DFT results

Re adatom on freestanding 1H-MoS₂ (monolayer) with one Mo atom substituted by Nb
functional: r2SCAN+rVV10
remark: this method missed its lab check
saddle-point energy for passing through, measured from the free-atom limit: -0.82 eV
ETS for penetration vs. bulk Re: 7.14 eV
transition-state energy for passing through the sheet, relative to an adatom on the pristine sheet: 0.88 eV

one Se atom on free-standing graphene with a two-atom vacancy
functional: r2SCAN+rVV10
remark: r2SCAN+rVV10 missed the one such barrier measured; bonds of the sheet break open
E(TS) − E(sheet) − E(free atom) for passage through the sheet: -4.80 eV

one Fe atom on free-standing monolayer 1H-WS2 with O in place of one S of the upper face
functional: rev-vdW-DF2 on r2SCAN+rVV10 geometries
remark: the same calculation in r2SCAN+rVV10 missed its lab check; the path crosses beside the opening
saddle-point energy for passing through, measured from the free-atom limit: 0.45 eV
transition-state energy for passing through the sheet, relative to an adatom on the pristine sheet: 2.40 eV